DFT results

Within r2SCAN, Co₃Zn₂ (R-3m, No. 166) is found to have a shear modulus of 68.1 GPa, a Young's modulus of 179 GPa, a Poisson ratio of 0.32, a density of 8.70 g/cm³, a hydrostatic bulk modulus of 162 GPa and a universal anisotropy index of 2.2. MgSeO3 (Pnma) was studied in r2SCAN, where its shear modulus equals 61.9 GPa, its Young's modulus equals 152 GPa, its Poisson ratio equals 0.23, its density equals 4.42 g/cm³, its hydrostatic bulk modulus equals 93.1 GPa and its universal anisotropy index equals 0.22.